Computed values

Crystal	Space group	System	Method	Remark	Result
CdCl2-type NiCl2	-	-1% biaxial strain in the (0001) plane	rev-vdW-DF2	-	minimum optical phonon frequency ω_min at the Γ point (imaginary modes negative) 169.5 cm^-1
marcasite-type RuP2	Pnnm	-	RPBE	-	minimum optical phonon frequency ω_min at the Γ point (imaginary modes negative) 186.7 cm^-1
NdNiAuSi3	P-6m2	-	MACE-MPA-0 (machine-learned potential)	-	minimum optical phonon frequency ω_min at the Γ point (imaginary modes negative) -70.09 cm^-1
SnSi7	Amm2	-2% biaxial strain in the (001) plane	DFT-PBEsol	doubtful: differences from other cells or methods may come from unequal k-meshes, smearings or other settings	minimum optical phonon frequency ω_min at the Γ point (imaginary modes negative) 47.27 cm^-1
LaScY2O6	R3	on the lattice of LaScBi2O6	DFT-PBE	-	minimum optical phonon frequency ω_min at the Γ point (imaginary modes negative) 98.43 cm^-1; mean clamped-ion dielectric constant 4.443; polarization-averaged long-wavelength refractive index 2.108; birefringence (ne − no) -0.073
WTiO4	I-4m2	-2% biaxial strain in the (001) plane	PET-MAD-S 1.6 (machine-learned potential)	-	minimum optical phonon frequency ω_min at the Γ point (imaginary modes negative) -135.5 cm^-1
ordered AgNaCl1.5Br0.5	Pmm2	-	MACE-MPA-0 (machine-learned potential)	-	minimum optical phonon frequency ω_min at the Γ point (imaginary modes negative) 18.96 cm^-1
rock-salt NaCl	Fm-3m	-1% uniaxial strain along [001]	DFT (LDA)	doubtful	minimum optical phonon frequency ω_min at the Γ point (imaginary modes negative) 195.1 cm^-1
PtNi3Cu2Al4	P3m1	-	PET-OMat-S (machine-learned potential)	-	minimum optical phonon frequency ω_min at the Γ point (imaginary modes negative) 72.56 cm^-1
In2GaAlO6	P-6m2	+0.8% uniaxial strain along [0001]	DFT-PBE	-	minimum optical phonon frequency ω_min at the Γ point (imaginary modes negative) 84.54 cm^-1; mean clamped-ion dielectric constant 4.301; polarization-averaged long-wavelength refractive index 2.074
ordered Ge0.25Si0.75	P3m1	-	DFT-PBEsol	-	minimum optical phonon frequency ω_min at the Γ point (imaginary modes negative) 81.08 cm^-1
ordered Sr0.5Ca0.5Ni2As2	C2/m	-	SevenNet-0 (machine-learned potential)	-	minimum optical phonon frequency ω_min at the Γ point (imaginary modes negative) 16.50 cm^-1